According to rev-vdW-DF2, SiClCH₂CHCH₂(ads) on CoSi₂(111) with Si termination has a length of the Si–Cl bond in the adsorbed state of 2.10 Å.